[optB88-vdW//r2SCAN+rVV10] bare amorphous HfO₂ surface, reaction Mo(CO)6 → MoC6O6* (in which its C bonds to the surface's O), simulation cell cross-section 1.19 nm² (remark: not checked against measurements; one patch of a glass that a learned potential made): reaction energy from the separated reactants to the adsorbed products = -1.08 eV
[r2SCAN+rVV10] amorphous SiO2 with 4.1 OH per nm², reaction [C7H5O2]* + Ru(tmm)(CO)3 → [C7H5O2]Ru(tmm)(CO)2* + CO (Ru(tmm)(CO)3 = tricarbonyl(trimethylenemethane)ruthenium) at a full inhibitor layer of benzoic acid (bound by PhCOOH + OH* → C7H5O2* + H2O; 3.4 per nm²), less one molecule per cell,, 1.45 nm² cell (remark: an unconfirmed saddle; one patch of a glass that a learned potential made; the slab has a lower form): r‡(Ru–O) for the reacting atoms = 2.62 angstrom, r‡(Ru–C) for the reacting atoms = 2.78 angstrom
[transition-state theory on r2SCAN+rVV10] clean W(110) surface, reaction Hf(OiPr)4 → C12H27HfO4* + H* (by C-H scission; Hf(OiPr)4 = tetraisopropoxohafnium) at a full inhibitor layer of butanethiol (bound by BuSH → C4H9S* + ½ H2; 6.1 per nm²), lateral cell area 1.48 nm², under 10 Pa of gas (remark: not checked against measurements; from a constrained structure, not a true saddle; the inhibitors move aside, over an unknown barrier; with estimated vibrations): Arrhenius Ea of the reaction from the adsorbed state at 250 °C = 4.20 eV, log10 of the prefactor of the reaction from the adsorbed state in s⁻¹ at 250 °C = 9.6, log k (base 10, k in s⁻¹) for the surface reaction from the adsorbed state at 250 °C = -30.8, log10 of the reactive uptake coefficient at 250 °C = -44.8
[transition-state theory on r2SCAN+rVV10] clean (100) surface of TiN, reaction Hf(OtBu)4 → C16H35HfO4* + H* (by C-H scission, with the H going to the surface's N; Hf(OtBu)4 = tetrakis(tert-butoxo)hafnium), lateral cell area 1.78 nm², under 10 Pa of gas (remark: this method missed its lab check on sticking probabilities; the product can fall back, so it assumes a further step that takes 1 s; the product is barely a minimum): log10 of the net rate per site in s⁻¹ at 150 °C, ignoring competing reactions = -15.1, log10 of the net rate per site in s⁻¹ at 250 °C, ignoring competing reactions = -12.3, log10 of the net rate per site in s⁻¹ at 350 °C, ignoring competing reactions = -10.4, log10 of the net rate per site in s⁻¹ at 450 °C, ignoring competing reactions = -9.0
[RPBE//r2SCAN+rVV10] clean Cu(111) surface, reaction C6H5S* + H2 → PhSH + H* at a full inhibitor layer of benzenethiol (bound by PhSH → C6H5S* + ½ H2; 5.4 per nm²), simulation cell cross-section 1.48 nm² (remark: r2SCAN+rVV10 missed its lab check on layers' densities and losses): reaction energy from the separated reactants to the adsorbed products = 0.01 eV, net reaction energy with reactants and products at infinite separation = -1.55 eV, reaction energy from the separated reactants to the separated products, with the surface annealed = -2.39 eV, gaseous product desorption energy = -1.56 eV
[transition-state theory on rev-vdW-DF2//r2SCAN+rVV10] Ru(0001) with 1 ML of H in fcc hollow sites, reaction MoF6 → MoF5* + F*, lateral cell area 1.01 nm², under 10 Pa of gas (remark: this method missed its lab check on sticking probabilities; a structure isn't fully relaxed; another reaction may be faster; the product can fall back, so it assumes a further step that takes 1 s; the saddle may be that of another motion): log10 of the net rate per site in s⁻¹ at 150 °C, ignoring competing reactions = -25.8, log10 of the net rate per site in s⁻¹ at 250 °C, ignoring competing reactions = -22.9, log10 of the net rate per site in s⁻¹ at 350 °C, ignoring competing reactions = -20.8, log10 of the net rate per site in s⁻¹ at 450 °C, ignoring competing reactions = -19.3